* In3GaO6 (space group R-3): r2SCAN with the gap of HSE06, with independent particles optical constant k of the film at 365 nm 0.01, Re(ñ) of the film at 365 nm 2.18
* CuV2O6 (space group P-1): r2SCAN+U with the gap of HSE06, with independent particles optical constant k of the film at 365 nm 0.00, Re(ñ) of the film at 365 nm 2.54
* Ge2Te3 (space group P-31m): r2SCAN+rVV10, with independent particles optical constant k of the film at 365 nm 2.71, Re(ñ) of the film at 365 nm 3.69
* TaMoSe4 (space group P-6m2): r2SCAN, with independent particles optical constant k of the film at 365 nm 1.40, Re(ñ) of the film at 365 nm 3.25
* ilmenite NaSbO3 (space group R-3): r2SCAN with the gap of HSE06, with independent particles optical constant k of the film at 365 nm 0.00, Re(ñ) of the film at 365 nm 1.81
* ZrCrAs2 (space group P-3m1): r2SCAN, with independent particles optical constant k of the film at 365 nm 2.01, Re(ñ) of the film at 365 nm 2.67
* Sc3Rh2Ge3 (space group Cmcm): r2SCAN, with independent particles optical constant k of the film at 365 nm 2.38, Re(ñ) of the film at 365 nm 2.76
* Mg6Cu16Si7 (space group Fm-3m): r2SCAN, with independent particles optical constant k of the film at 365 nm 3.42, Re(ñ) of the film at 365 nm 2.03